Calculated properties

Sr3In3N in Cmcm by r²SCAN+rVV10 -> spin polarisation of the current, negative for the minority spin 0.0 %, root-mean-square Fermi velocity 7.41 10⁵ m/s, lowest plasma frequency of any direction 0.27 eV, resistivity times mean free path 28.1 10⁻¹⁶ Ω m², resistivity times mean free path, along the best axis 13.4 10⁻¹⁶ Ω m², highest plasma frequency of any direction 5.73 eV
LiCrSnSe4 in P2/m, transition: Néel by PBE force theorem, Monte Carlo -> Néel temperature by the force theorem 85 K